Computed values

4H-carborundum, phosphorus–phosphorus complex (P_C–P_Si), 4H polytype, charge 0, Cs symmetry, atom: the defect's P, with 3 C, 1 P and 3 Si as neighbours / r²SCAN / single-atom (Einstein) wavenumber (stiffest axis, with all other atoms held) 522 cm-1 / single-atom (Einstein) wavenumber (middle axis, with all other atoms held) 520 cm-1 / single-atom (Einstein) wavenumber (softest axis, with all other atoms held) 336 cm-1